{"formula": "V6RhNi", "sg": "Pm-3", "xc": "HSE06 hybrid DFT", "bulk modulus B0 [GPa]": 237}